Simulation summary

Formula, Space group, Case, Method, Result, experimental value
Ta2CN, Cmc21, -, DFT-LDA, N(E) within ~0.2 eV of EF 0.512 states/eV per atom, -
VAu7, Fm-3m, in the VRh7 lattice, HSE, N(E) within ~0.2 eV of EF 0.256 states/eV per atom; spin polarisation near the Fermi level -3.04 %; largest atomic spin magnetic moment 2.649 μB, -
TaVCN, P-3m1, -, rSCAN, N(E) within ~0.2 eV of EF 0.649 states/eV per atom, -
NbV2Pd3, P4/mmm, -, OFR2, N(E) within ~0.2 eV of EF 0.901 states/eV per atom, -
PtAl3, Cmcm, -, BEEF-vdW, N(E) within ~0.2 eV of EF 0.281 states/eV per atom, -
Pt2S3Te, P3m1, "+3% biaxial strain in the (0001) plane, other dimensions held", LDA+SOC, N(E) within ~0.2 eV of EF 0.209 states/eV per atom, -
SrMgCuZn, R3m, -, GGA-PBEsol, N(E) within ~0.2 eV of EF 0.507 states/eV per atom; average Fermi velocity 6.323 10⁵ m/s; Voigt–Reuss–Hill shear modulus 17.24 GPa; Young's modulus (Voigt–Reuss–Hill average) 45.06 GPa; second-order elastic constant C11 84.19 GPa; second-order elastic constant C12 41.45 GPa, -
TiFeNiAl, F-43m, "+4.5% (001) biaxial strain, out-of-plane dimension fixed", WC, N(E) within ~0.2 eV of EF 0.683 states/eV per atom; average Fermi velocity 2.547 10⁵ m/s; spin polarisation near the Fermi level 25.28 %; largest atomic spin magnetic moment 0.748 μB, -
RhAl3, P63/mmc, on the lattice of CoAl3, GGA-PBEsol, N(E) within ~0.2 eV of EF 0.197 states/eV per atom, -
Zr2B, R3m, -, HISS, N(E) within ~0.2 eV of EF 0.414 states/eV per atom, -
Heusler Co2MnGa, -, "ε_[111] = +3%, uniaxial", DFT-LDA, N(E) within ~0.2 eV of EF 0.539 states/eV per atom; average Fermi velocity 1.816 10⁵ m/s; spin polarisation near the Fermi level 83.67 %; largest atomic spin magnetic moment 2.530 μB; strain energy per atom 10.93 meV per atom; uniaxial stress (tension positive) 10.55 GPa, "unstrained Co2MnGa (L21, Fm-3m): ordered moment = 3 μB (for Mn)"
RuPd2NiGe2, P-4m2, "ε_[001] = +0.5%, uniaxial", HSE, N(E) within ~0.2 eV of EF 0.467 states/eV per atom, -
TaB4, P6_3/mmc, -, DFT-LDA, N(E) within ~0.2 eV of EF 0.261 states/eV per atom, -
Li7P, Fm-3m, -, MN15-L, N(E) within ~0.2 eV of EF 0.413 states/eV per atom, -
NbMoSi2C4, P3m1, at a pressure of 4 GPa, TASK, N(E) within ~0.2 eV of EF 0.405 states/eV per atom, -
Ti4IrZn, P4/mmm, -, r²SCAN, N(E) within ~0.2 eV of EF 0.582 states/eV per atom, -